Relaxed structures from a DFT study of an N dangling bond (backed by two Si and one Ga) near the interface of Si3N4 on the polar faces of Al0.25Ga0.75N

They can include metastable forms and reference structures, such as a clean host or a free molecule. Learned potentials proposed many of the starting structures, and made any amorphous part.

A reaction's end (Al20Ga55H22N146Si50, charge +1), relaxed in r2SCAN:
293
Lattice="11.4786 0 0 -0.4415 11.4701 0 -0.3003 -0.2072 23.7841" pbc="T T T"
H 7.283 10.3 0.018
N 10.197 1.204 0.47
N 0.041 6.635 0.543
N 9.173 4.412 0.681
N 6.991 1.981 0.775
N 3.831 2.719 0.836
N 0.748 3.526 0.839
N 6.09 5.028 0.771
N 2.128 8.899 0.834
N 10.564 9.681 0.815
N 4.302 11.083 0.776
N 1.637 0.42 0.946
N 8.304 7.371 0.921
N 5.246 8.043 0.906
N 3.1 5.806 0.954
N 7.47 10.421 1.002
Ga 8.74 2.5 1.244
Ga 10.138 7.86 1.335
Al 9.251 10.967 1.31
Ga 6.541 0.277 1.419
Ga 3.364 0.896 1.44
Al 0.401 1.683 1.353
Ga 5.691 3.188 1.399
Ga 10.949 4.875 1.404
Ga 1.786 7.055 1.378
Al 0.84 10.184 1.408
Ga 2.575 4.093 1.461
Ga 7.837 5.573 1.452
Al 4.771 6.272 1.453
Ga 6.989 8.632 1.546
Ga 3.904 9.331 1.492
N 8.793 2.512 3.249
N 9.232 10.933 3.227
N 0.362 1.751 3.267
N 10.967 4.842 3.313
N 10.106 7.838 3.292
N 0.865 10.072 3.317
N 6.533 0.202 3.365
N 3.494 0.951 3.381
N 5.667 3.317 3.354
N 2.579 4.055 3.403
N 7.829 5.543 3.371
N 4.826 6.324 3.371
N 1.74 7.107 3.368
N 3.901 9.315 3.415
N 6.952 8.607 3.452
Ga 1.687 0.441 3.919
Ga 10.1 1.236 3.938
Ga 7.002 2.008 3.93
Al 3.046 5.825 3.931
Ga 10.55 9.644 3.928
Ga 3.908 2.751 3.984
Ga 0.807 3.514 3.965
Ga 9.205 4.281 3.954
Al 6.092 5.052 3.975
Ga -0.03 6.604 3.994
Ga 8.337 7.338 3.981
Al 5.22 8.074 4.014
Al 2.142 8.852 3.993
Ga 7.461 10.429 3.967
Ga 4.35 11.137 4.028
N 1.7 0.45 5.888
N 10.101 1.218 5.89
N 6.994 1.948 5.9
N 3.902 2.745 5.923
N 0.782 3.535 5.918
N 9.26 4.291 5.903
N 6.114 5.036 5.861
N 3.005 5.836 5.852
N -0.024 6.547 5.945
N 8.344 7.35 5.918
N 5.199 8.12 5.894
N 2.171 8.839 5.893
N 10.541 9.64 5.879
N 7.43 10.445 5.918
N 4.377 11.117 5.978
Al 6.555 0.201 6.526
Ga 3.465 0.955 6.547
Ga 8.767 2.49 6.511
Ga 5.676 3.25 6.528
Ga 2.576 4.042 6.521
Al 10.99 4.79 6.526
Ga 7.883 5.547 6.502
Ga 4.781 6.311 6.519
Al 1.727 7.085 6.496
Ga 10.122 7.862 6.536
Ga 6.985 8.634 6.505
Al 3.899 9.354 6.521
Ga 0.837 10.131 6.54
Ga 9.218 10.906 6.54
Ga 0.389 1.728 6.551
N 6.547 0.198 8.43
N 11.005 4.769 8.425
N 7.841 5.538 8.442
N 1.733 7.079 8.388
N 3.928 9.313 8.413
N 3.442 0.99 8.505
N 0.424 1.683 8.521
N 8.763 2.491 8.454
N 5.641 3.273 8.486
N 2.622 3.994 8.482
N 4.837 6.302 8.48
N 10.12 7.891 8.483
N 6.956 8.612 8.453
N 0.854 10.17 8.509
N 9.222 10.902 8.494
Ga 9.215 4.295 9.038
Al 6.117 5.018 9.046
Ga -0.028 6.577 9.037
Ga 8.325 7.346 9.016
Al 5.231 8.078 9.028
Al 1.738 0.435 9.127
Ga 10.092 1.226 9.106
Ga 6.985 1.981 9.078
Al 3.91 2.743 9.089
Ga 0.857 3.491 9.133
Ga 3.031 5.8 9.088
Ga 2.158 8.842 9.113
Ga 7.44 10.396 9.084
Ga 4.32 11.119 9.053
Ga 10.569 9.679 9.184
N 6.14 4.984 10.945
N 8.354 7.366 10.933
N 5.219 8.072 10.92
N 1.735 0.419 11.027
N 3.915 2.749 10.995
N 9.209 4.29 10.97
N 2.979 5.825 11.046
N -0.004 6.606 10.968
N 4.277 11.027 10.997
N 10.053 1.291 11.054
N 7.027 1.959 11.051
N 0.854 3.441 11.133
N 2.179 8.787 11.087
N 7.443 10.398 11.05
N 10.564 9.735 11.208
Ga 4.799 6.26 11.549
Ga 6.471 0.146 11.582
Al 0.362 1.582 11.649
Al 8.751 2.564 11.574
Ga 5.674 3.212 11.616
Ga 10.99 4.83 11.575
Ga 7.874 5.603 11.57
Ga 10.116 7.879 11.593
Ga 6.991 8.588 11.559
Al 3.927 9.251 11.598
Ga 3.491 0.945 11.681
Al 1.679 7.053 11.682
Ga 2.623 4.035 11.76
Ga 9.148 11.018 11.762
Ga 0.941 10.123 11.861
H -0.188 3.014 12.887
H 10.706 2.583 13.049
H 0.251 0.773 13.084
H 3.7 1.114 13.269
N 6.085 0.006 13.418
N 8.778 2.95 13.407
N 10.688 5.207 13.483
N 8.027 5.771 13.502
N 5.034 6.101 13.458
N 10.001 7.76 13.494
N 6.976 8.295 13.457
N 1.395 7.119 13.569
N 4.045 8.68 13.561
N 5.571 3.125 13.739
N 2.981 4.286 13.665
N 8.993 0.007 13.815
N 1.556 9.821 13.817
H 6.559 3.349 13.923
H 4.247 9.618 13.948
Si 9.091 4.558 13.965
Si 8.381 7.418 14.015
Si 5.484 7.628 14.05
Si -0.211 6.768 14.142
Si 4.596 4.646 14.225
Si 2.368 8.342 14.329
Si 5.591 1.331 14.444
H 0.456 2.737 14.355
H 9.304 10.996 14.359
Si 6.937 11.166 14.488
Si 8.776 1.721 14.585
N 0.526 3.514 14.998
Si 2.16 3.985 15.13
Si 0.867 10.637 15.08
N 7.22 1.358 15.183
N 1.49 0.851 15.364
N 10.649 10.668 15.532
N 9.122 4.33 15.64
N 10.099 1.888 15.717
N 3.316 2.788 15.728
N 8.461 7.871 15.717
N 4.625 0.491 15.764
N 5.675 7.658 15.763
N 6.563 10.173 15.796
N -0.387 6.796 15.888
Si 10.574 3.52 16.024
N 4.723 4.842 15.956
N 2.792 8.066 16.021
Si -0.137 0.83 16.132
Si 2.994 1.203 16.135
H 8.962 5.136 16.23
N 1.962 5.306 16.268
Si 7.023 8.591 16.305
N 1.283 10.078 16.736
Si 4.536 3.357 16.848
Si 9.803 7.598 16.758
Si 4.361 7.954 16.759
Si 5.254 10.885 16.78
H 6.414 2.075 16.928
Si 0.499 5.777 17.027
Si 3.461 5.421 17.067
Si -0.372 10.224 17.149
Si 2.493 9.199 17.447
N 4.23 9.601 17.387
N 11.065 4.231 17.471
N 5.682 2.369 17.582
H 6.807 6.059 17.698
N 2.576 1.376 17.785
N 10.306 8.934 17.795
N -0.17 0.343 17.852
N 6.843 0.134 18.032
N 9.392 6.453 17.955
N 4.067 6.723 17.963
N 7.076 8.774 18.016
N 3.486 4.018 18.055
H 2.014 0.639 18.184
H 8.715 2.163 18.541
N 0.598 6.764 18.458
Si 7.92 6.008 18.659
Si 7.362 10.372 18.737
Si 2.656 2.747 18.802
Si 10.051 3.902 18.917
Si 5.907 1.285 19.016
N 9.631 2.224 18.977
N 8.348 4.444 19.203
Si 10.56 6.528 19.241
N 2.095 8.871 19.183
Si 10.347 0.702 19.28
N 8.97 10.685 19.358
Si 10.104 9.315 19.498
Si 6.495 8.141 19.584
Si 4.271 6.301 19.69
N 4.969 -0.048 19.811
N 1.284 3.045 19.825
Si 1.601 7.289 19.801
N 10.923 4.992 19.94
N 3.801 2.319 19.981
N 5.416 4.918 20.017
N 2.561 5.878 20.132
N 7.492 6.877 20.112
N 4.887 7.941 20.137
N 6.39 2.494 20.227
N 9.889 7.791 20.179
N 6.632 9.771 20.177
Si 7.106 4.059 20.301
N 2.131 0.337 20.357
Si 1.709 10.082 20.433
Si 1.118 4.67 20.478
N -0.036 9.905 20.453
Si 4.885 3.385 20.616
Si 3.764 0.756 20.653
Si 4.773 9.753 20.662
Si 1.115 1.609 20.911
N 10.976 0.948 20.996
H -0.398 10.715 20.974
Si 8.687 7.39 21.337
N 0.694 7.382 21.416
H 0.158 8.249 21.381
N 3.127 9.894 21.527
Si 7.251 10.114 21.777
N 8.356 0.302 22.013
N 7.343 4.331 22.037
N 0.772 4.842 22.19
N 9.542 6.043 22.221
N 8.198 8.766 22.181
N 4.063 0.953 22.33
N 4.501 3.659 22.271
N 5.521 10.163 22.262
H 7.556 0.843 22.364
Si 9.799 1.268 22.379
N 1.66 2.305 22.396
N 10.105 3.048 22.378
H 5.466 6.147 22.398
Si -0.168 6.254 22.511
Si 8.954 4.415 22.694
Si 5.762 4.758 22.806
Si 4.041 10.839 22.814
Si 3.417 2.422 22.902
Si 0.364 3.36 22.901
H 1.903 8.669 23.596
H 10.208 9.448 23.575
H 7.944 7.316 23.694
H 4.979 7.893 23.67

A reaction's end (Al20Ga55H22N146Si50, charge +1), relaxed in r2SCAN:
293
Lattice="11.4786 0 0 -0.4415 11.4701 0 -0.3003 -0.2072 23.7841" pbc="T T T"
H 7.271 10.32 0.016
N 10.198 1.202 0.472
N 0.044 6.634 0.538
N 9.176 4.409 0.68
N 6.991 1.982 0.775
N 3.835 2.717 0.834
N 0.751 3.522 0.839
N 6.091 5.028 0.765
N 2.127 8.9 0.835
N 10.563 9.683 0.815
N 4.306 11.082 0.775
N 1.637 0.419 0.936
N 3.103 5.807 0.936
N 8.305 7.372 0.916
N 5.245 8.044 0.904
N 7.469 10.425 1.001
Ga 8.74 2.5 1.243
Ga 10.141 7.861 1.329
Al 9.25 10.969 1.31
Ga 6.539 0.281 1.422
Ga 3.359 0.895 1.436
Al 0.407 1.679 1.354
Ga 5.691 3.189 1.398
Ga 10.953 4.873 1.401
Ga 7.836 5.574 1.444
Al 4.764 6.272 1.446
Ga 1.795 7.052 1.372
Al 0.841 10.19 1.407
Ga 2.582 4.101 1.455
Ga 6.987 8.634 1.538
Ga 3.903 9.332 1.492
N 8.791 2.517 3.249
N 9.228 10.94 3.227
N 0.359 1.757 3.268
N 10.966 4.848 3.31
N 10.104 7.845 3.288
N 0.862 10.079 3.317
N 6.528 0.209 3.367
N 3.491 0.957 3.38
N 5.663 3.323 3.353
N 2.577 4.059 3.401
N 7.826 5.549 3.365
N 4.825 6.331 3.367
N 1.737 7.115 3.367
N 6.949 8.616 3.446
N 3.898 9.323 3.416
Ga 1.685 0.447 3.914
Ga 10.098 1.244 3.936
Ga 6.998 2.016 3.927
Ga 9.203 4.289 3.947
Al 3.043 5.832 3.92
Ga 10.548 9.652 3.923
Ga 3.903 2.756 3.982
Ga 0.806 3.52 3.961
Al 6.087 5.059 3.969
Ga -0.031 6.612 3.986
Ga 8.333 7.346 3.97
Al 5.216 8.081 4.008
Al 2.138 8.859 3.99
Ga 7.456 10.437 3.962
Ga 4.345 11.146 4.028
N 2.999 5.848 5.846
N 1.694 0.463 5.888
N 10.097 1.23 5.89
N 6.988 1.961 5.898
N 3.896 2.753 5.925
N 0.775 3.547 5.918
N 9.253 4.303 5.899
N 6.106 5.046 5.855
N -0.03 6.562 5.939
N 8.336 7.363 5.908
N 5.191 8.133 5.888
N 2.164 8.856 5.893
N 10.537 9.655 5.877
N 7.423 10.458 5.915
N 4.369 11.132 5.98
Al 6.547 0.215 6.522
Ga 0.386 1.74 6.549
Ga 8.762 2.502 6.505
Ga 5.669 3.262 6.524
Ga 2.571 4.055 6.512
Al 10.983 4.805 6.516
Ga 7.873 5.561 6.488
Ga 4.774 6.324 6.509
Al 1.722 7.1 6.484
Ga 10.114 7.877 6.522
Ga 6.977 8.647 6.494
Al 3.893 9.369 6.516
Ga 0.833 10.149 6.541
Ga 9.211 10.919 6.533
Ga 3.454 0.967 6.554
N 6.536 0.217 8.428
N 10.992 4.795 8.417
N 7.826 5.558 8.428
N 1.728 7.101 8.377
N 6.945 8.629 8.442
N 3.922 9.333 8.409
N 3.422 1.005 8.522
N 0.419 1.702 8.525
N 8.757 2.505 8.451
N 5.63 3.287 8.485
N 2.613 4.011 8.477
N 4.827 6.32 8.471
N 10.106 7.915 8.469
N 0.848 10.197 8.52
N 9.212 10.918 8.489
Ga 9.196 4.314 9.014
Al 6.104 5.036 9.036
Ga -0.037 6.611 9.012
Ga 8.313 7.365 9
Al 5.222 8.095 9.02
Ga 10.089 1.239 9.098
Ga 6.978 1.999 9.077
Al 3.898 2.76 9.091
Ga 0.846 3.518 9.114
Ga 3.022 5.818 9.078
Ga 2.155 8.864 9.102
Ga 7.427 10.411 9.07
Ga 4.309 11.139 9.053
Al 1.72 0.458 9.163
Ga 10.56 9.698 9.174
N 9.191 4.315 10.947
N 6.123 5.005 10.932
N -0.016 6.652 10.945
N 8.341 7.387 10.916
N 5.211 8.092 10.912
N 10.069 1.3 11.049
N 3.899 2.77 10.996
N 2.965 5.846 11.031
N 7.431 10.413 11.037
N 4.261 11.055 10.998
N 1.691 0.463 11.1
N 7.033 1.981 11.053
N 0.822 3.498 11.119
N 2.18 8.814 11.078
N 10.559 9.759 11.204
Ga 10.974 4.866 11.475
Ga 4.783 6.278 11.545
Ga 6.465 0.167 11.577
Al 0.351 1.715 11.645
Al 8.776 2.575 11.555
Ga 5.667 3.234 11.613
Ga 7.85 5.627 11.554
Ga 10.091 7.911 11.577
Ga 6.98 8.602 11.553
Al 3.929 9.276 11.595
Ga 3.484 0.976 11.698
Al 1.678 7.08 11.656
Ga 9.13 11.028 11.734
Ga 2.605 4.063 11.769
Ga 0.943 10.125 11.856
H 0.219 1.543 13.229
H 3.788 1.147 13.291
N 6.085 -0.011 13.409
N 8.921 2.941 13.373
N 10.809 5.194 13.419
N 5.006 6.115 13.447
N 6.978 8.284 13.448
N 8.072 5.768 13.478
N 1.403 7.161 13.549
N 9.99 7.813 13.489
N 4.056 8.703 13.554
N 5.566 3.146 13.707
N 2.948 4.286 13.651
N 9.014 -0.005 13.799
H 0.004 4.527 13.831
N 1.563 9.839 13.817
H 6.542 3.383 13.919
Si 9.16 4.563 13.858
H 4.27 9.641 13.937
Si -0.202 6.839 14.028
Si 8.385 7.413 13.997
Si 5.482 7.623 14.036
Si 4.557 4.658 14.197
H 0.444 2.66 14.28
Si 2.391 8.366 14.315
H 9.311 10.965 14.347
Si 5.565 1.332 14.411
Si 8.827 1.704 14.54
Si 6.942 11.184 14.477
N 0.552 3.401 14.992
N 7.242 1.393 15.118
Si 2.182 3.9 15.112
Si 0.88 10.613 15.107
N 1.501 0.815 15.377
N 9.361 4.485 15.545
N 10.653 10.65 15.541
N 3.362 2.734 15.699
H 10.234 5.839 15.737
N 8.455 7.862 15.713
N 4.641 0.458 15.761
N 10.066 1.852 15.774
N 5.678 7.655 15.75
N 6.577 10.182 15.784
N 4.715 4.827 15.934
N 10.975 6.639 15.86
Si 10.649 3.442 16.028
N 2.791 8.047 16.006
Si -0.125 0.811 16.142
Si 3.008 1.175 16.139
H 8.566 4.558 16.166
N 1.956 5.253 16.254
Si 7.017 8.596 16.291
Si 4.361 7.929 16.746
N 1.275 10.024 16.748
Si 4.538 3.333 16.828
Si 9.737 7.621 16.813
Si 5.258 10.869 16.775
H 6.412 2.038 16.909
Si 3.464 5.389 17.053
Si 0.539 5.68 17.085
Si -0.368 10.214 17.162
N 4.237 9.576 17.381
N 11.089 4.17 17.49
Si 2.503 9.171 17.455
N 5.7 2.36 17.57
H 6.824 6.032 17.692
N 2.586 1.352 17.786
N 10.311 8.919 17.803
N -0.156 0.326 17.867
N 4.059 6.7 17.949
N 6.848 0.119 18.029
N 3.498 3.998 18.046
N 9.4 6.434 17.967
N 7.089 8.764 18.005
H 2.04 0.613 18.203
N 0.609 6.75 18.437
H 8.682 2.146 18.669
Si 7.927 5.986 18.668
Si 7.367 10.36 18.736
Si 2.674 2.729 18.794
Si 10.066 3.872 18.94
Si 5.907 1.276 19.01
N 9.64 2.202 19.001
N 8.36 4.419 19.199
Si 10.572 6.515 19.247
N 2.1 8.849 19.189
Si 10.36 0.681 19.295
N 8.978 10.667 19.363
Si 10.111 9.302 19.522
Si 6.502 8.125 19.577
Si 4.281 6.276 19.677
N 4.976 -0.069 19.807
N 1.304 3.027 19.827
Si 1.615 7.27 19.807
N 10.944 4.98 19.935
N 3.825 2.295 19.966
N 5.429 4.9 20.01
N 2.568 5.856 20.125
N 7.499 6.861 20.108
N 4.893 7.922 20.123
N 6.405 2.474 20.226
N 9.902 7.775 20.182
N 6.641 9.753 20.174
Si 7.112 4.04 20.304
N 2.143 0.32 20.361
Si 1.721 10.066 20.441
Si 1.139 4.65 20.485
N -0.025 9.892 20.462
Si 4.897 3.369 20.611
Si 3.776 0.739 20.652
Si 4.782 9.738 20.661
Si 1.129 1.594 20.916
N 10.992 0.928 21.007
H -0.382 10.708 20.98
Si 8.695 7.374 21.336
N 0.709 7.365 21.41
H 0.173 8.233 21.376
N 3.138 9.877 21.53
Si 7.26 10.098 21.776
N 8.367 0.287 22.01
N 7.35 4.322 22.035
N 0.779 4.829 22.19
N 9.55 6.028 22.214
N 8.209 8.752 22.176
N 4.074 0.944 22.328
N 4.507 3.649 22.263
N 5.53 10.149 22.26
H 7.564 0.83 22.35
Si 9.806 1.256 22.385
N 1.671 2.298 22.397
N 10.111 3.037 22.374
H 5.473 6.14 22.387
Si -0.159 6.241 22.51
Si 8.96 4.403 22.693
Si 5.764 4.752 22.8
Si 4.051 10.83 22.815
Si 3.425 2.414 22.901
Si 0.372 3.349 22.903
H 1.904 8.674 23.597
H 10.211 9.453 23.574
H 7.945 7.322 23.69
H 4.973 7.895 23.667

A reaction's end (Al20Ga55H22N146Si50, charge +1), relaxed in r2SCAN:
293
Lattice="11.4786 0 0 -0.4415 11.4701 0 -0.3003 -0.2072 23.7841" pbc="T T T"
H 7.264 10.32 0.013
N 10.195 1.205 0.466
N 0.041 6.635 0.534
N 9.173 4.412 0.674
N 6.987 1.985 0.774
N 3.831 2.72 0.83
N 0.748 3.526 0.833
N 6.087 5.031 0.762
N 2.124 8.902 0.831
N 10.56 9.685 0.809
N 4.301 11.085 0.771
N 1.634 0.421 0.936
N 3.099 5.809 0.939
N 8.301 7.374 0.911
N 5.241 8.046 0.902
N 7.465 10.427 0.996
Ga 8.738 2.502 1.233
Al 0.402 1.682 1.346
Ga 10.137 7.862 1.321
Al 9.247 10.971 1.301
Ga 6.535 0.283 1.416
Ga 3.357 0.898 1.43
Ga 5.687 3.192 1.392
Ga 10.95 4.876 1.393
Ga 7.833 5.576 1.438
Al 4.761 6.274 1.442
Ga 1.79 7.053 1.366
Al 0.837 10.192 1.401
Ga 2.577 4.102 1.45
Ga 6.984 8.636 1.533
Ga 3.899 9.334 1.486
N 8.787 2.518 3.243
N 9.224 10.94 3.22
N 0.355 1.758 3.263
N 10.962 4.849 3.305
N 10.1 7.845 3.282
N 0.858 10.079 3.313
N 6.525 0.21 3.364
N 3.488 0.958 3.377
N 5.659 3.324 3.351
N 2.573 4.059 3.399
N 7.822 5.55 3.361
N 4.822 6.332 3.365
N 1.734 7.115 3.365
N 6.945 8.616 3.442
N 3.894 9.323 3.412
Ga 1.681 0.447 3.905
Ga 10.094 1.244 3.928
Ga 6.995 2.017 3.92
Ga 9.199 4.289 3.94
Al 3.039 5.832 3.914
Ga 10.544 9.652 3.915
Ga 3.9 2.757 3.978
Ga 0.802 3.52 3.955
Al 6.085 5.06 3.964
Ga -0.035 6.613 3.98
Ga 8.33 7.346 3.964
Al 5.214 8.081 4.003
Al 2.134 8.859 3.985
Ga 7.453 10.437 3.956
Ga 4.342 11.146 4.022
N 2.996 5.845 5.845
N 1.69 0.461 5.882
N 10.093 1.229 5.884
N 6.985 1.96 5.895
N 3.893 2.752 5.926
N 0.772 3.546 5.915
N 9.249 4.302 5.893
N 6.103 5.045 5.853
N -0.033 6.561 5.935
N 8.333 7.362 5.904
N 5.189 8.131 5.886
N 2.161 8.854 5.89
N 10.532 9.654 5.87
N 7.419 10.457 5.911
N 4.366 11.131 5.977
Al 6.545 0.215 6.517
Ga 3.45 0.963 6.546
Ga 0.38 1.737 6.54
Ga 8.759 2.501 6.499
Ga 5.668 3.261 6.52
Ga 2.567 4.053 6.508
Al 10.978 4.805 6.507
Ga 7.871 5.56 6.484
Ga 4.772 6.322 6.504
Al 1.718 7.097 6.479
Ga 10.11 7.876 6.516
Ga 6.975 8.645 6.49
Al 3.891 9.367 6.51
Ga 0.827 10.146 6.532
Ga 9.208 10.918 6.527
N 6.534 0.217 8.426
N 8.755 2.503 8.447
N 10.986 4.793 8.408
N 7.824 5.555 8.425
N 1.725 7.096 8.377
N 6.943 8.626 8.439
N 3.92 9.33 8.405
N 3.418 0.999 8.517
N 0.412 1.698 8.518
N 5.629 3.285 8.488
N 2.608 4.007 8.483
N 4.824 6.317 8.473
N 10.104 7.912 8.463
N 0.842 10.192 8.511
N 9.209 10.916 8.483
Ga 9.194 4.312 9.014
Al 6.107 5.035 9.036
Ga -0.045 6.605 9.009
Ga 8.313 7.362 9
Al 5.221 8.093 9.015
Ga 4.308 11.134 9.047
Ga 10.083 1.235 9.096
Ga 6.981 1.997 9.075
Al 3.899 2.75 9.075
Ga 0.828 3.514 9.097
Ga 3.021 5.819 9.069
Ga 2.151 8.863 9.092
Ga 7.426 10.409 9.067
Al 1.713 0.452 9.152
Ga 10.555 9.693 9.171
N 9.192 4.314 10.942
N 6.127 5.007 10.939
N -0.021 6.643 10.938
N 8.342 7.383 10.913
N 5.209 8.088 10.909
N 10.064 1.297 11.046
N 3.905 2.753 10.995
N 2.965 5.835 11.045
N 7.427 10.414 11.033
N 4.261 11.049 10.994
N 1.68 0.452 11.084
N 7.035 1.983 11.056
N 0.809 3.492 11.115
N 2.178 8.809 11.069
N 10.553 9.755 11.197
Ga 10.959 4.87 11.511
Ga 4.795 6.281 11.542
Ga 6.986 8.601 11.548
Ga 6.463 0.168 11.575
Al 0.344 1.702 11.641
Al 8.784 2.58 11.569
Ga 5.675 3.235 11.602
Ga 7.866 5.625 11.571
Al 1.66 7.085 11.642
Ga 10.094 7.903 11.588
Al 3.927 9.271 11.592
Ga 3.469 0.946 11.697
Ga 2.601 4.025 11.655
Ga 9.126 11.025 11.74
Ga 0.931 10.115 11.851
H 0.238 1.541 13.225
H 3.696 1.129 13.273
N 6.089 0.011 13.409
N 8.93 2.951 13.378
N 10.793 5.196 13.444
N 6.988 8.296 13.44
N 8.07 5.779 13.492
N 4.996 6.136 13.458
N 1.435 7.099 13.544
N 10.007 7.813 13.485
N 4.059 8.709 13.549
H 2.549 5.42 13.612
N 5.548 3.162 13.722
N 2.907 4.448 13.703
N 9.02 0.001 13.793
N 1.546 9.802 13.807
H 6.532 3.402 13.911
H -0.03 4.519 13.863
Si 9.139 4.569 13.929
H 4.256 9.648 13.937
Si 8.403 7.425 14.001
Si 5.496 7.653 14.04
Si -0.211 6.832 14.112
H 0.448 2.652 14.3
Si 4.639 4.692 14.257
Si 2.39 8.346 14.314
H 9.318 10.974 14.344
Si 5.61 1.336 14.444
Si 6.956 11.182 14.472
Si 8.836 1.723 14.554
N 0.542 3.392 15.012
N 7.255 1.391 15.13
Si 0.886 10.597 15.101
Si 2.141 3.889 15.213
N 1.522 0.804 15.353
N 10.664 10.65 15.528
N 9.193 4.33 15.598
N 3.374 2.752 15.652
N 5.691 7.665 15.749
N 8.47 7.868 15.706
N 4.654 0.478 15.755
N 10.089 1.84 15.758
N 6.585 10.184 15.78
N -0.378 6.796 15.862
Si 10.595 3.461 16.036
N 4.733 4.846 15.968
N 2.809 8.042 16
Si -0.108 0.808 16.13
Si 3.018 1.183 16.116
H 9.032 5.124 16.203
N 1.955 5.267 16.264
Si 7.041 8.598 16.295
Si 9.807 7.594 16.748
Si 4.374 7.942 16.746
N 1.284 10.026 16.74
Si 4.542 3.345 16.839
Si 5.27 10.874 16.776
H 6.432 2.074 16.924
Si 0.487 5.762 17.017
Si 3.455 5.409 17.077
Si -0.367 10.205 17.152
N 4.239 9.588 17.372
N 11.072 4.216 17.466
Si 2.505 9.171 17.452
N 5.694 2.366 17.571
H 6.817 6.052 17.682
N 2.589 1.378 17.759
N 10.301 8.922 17.791
N -0.142 0.326 17.854
N 9.402 6.44 17.936
N 6.85 0.13 18.025
N 3.487 3.998 18.035
N 4.064 6.718 17.957
N 7.082 8.777 18.005
H 2.034 0.634 18.159
N 0.604 6.756 18.442
H 8.727 2.149 18.539
Si 7.929 5.999 18.644
Si 7.371 10.37 18.733
Si 2.667 2.734 18.794
Si 10.059 3.893 18.912
Si 5.91 1.282 19.013
N 9.645 2.213 18.97
N 8.355 4.435 19.192
Si 10.566 6.52 19.229
N 2.107 8.855 19.184
Si 10.362 0.692 19.275
N 8.979 10.68 19.352
Si 10.108 9.303 19.496
Si 6.504 8.135 19.574
Si 4.28 6.292 19.689
N 4.977 -0.059 19.804
N 1.298 3.034 19.818
Si 1.605 7.275 19.797
N 10.931 4.984 19.929
N 3.821 2.303 19.962
N 5.421 4.91 20.009
N 2.567 5.866 20.12
N 7.498 6.868 20.096
N 4.895 7.935 20.128
N 6.402 2.486 20.223
N 9.897 7.779 20.17
N 6.641 9.764 20.17
N 2.14 0.329 20.346
Si 7.111 4.054 20.293
N -0.028 9.896 20.447
Si 1.716 10.073 20.429
Si 1.125 4.66 20.471
Si 3.772 0.745 20.648
Si 4.895 3.376 20.608
Si 4.781 9.745 20.658
Si 1.124 1.601 20.906
N 10.986 0.941 20.992
H -0.389 10.708 20.965
Si 8.693 7.38 21.324
N 0.706 7.374 21.41
H 0.166 8.239 21.371
N 3.135 9.889 21.523
Si 7.26 10.103 21.771
N 8.365 0.292 22.006
N 7.345 4.33 22.03
N 0.775 4.835 22.181
N 9.546 6.035 22.211
N 8.204 8.754 22.172
H 7.561 0.836 22.344
N 4.069 0.95 22.324
N 4.504 3.654 22.261
N 5.528 10.157 22.258
Si 9.804 1.263 22.372
N 1.666 2.301 22.389
N 10.106 3.043 22.37
H 5.467 6.146 22.388
Si -0.163 6.247 22.5
Si 8.956 4.411 22.685
Si 5.761 4.757 22.795
Si 4.047 10.836 22.809
Si 3.42 2.419 22.895
Si 0.368 3.355 22.894
H 1.9 8.674 23.593
H 10.208 9.454 23.569
H 7.942 7.324 23.684
H 4.97 7.896 23.665
